At the r2SCAN level, Ti4SrBa3O12 (I4mm, no. 107) shows a powder d of 12.1 pm/V, a largest d with pump and harmonic polarised alike of 14.5 pm/V and a Miller ratio of 0.135 pm/V.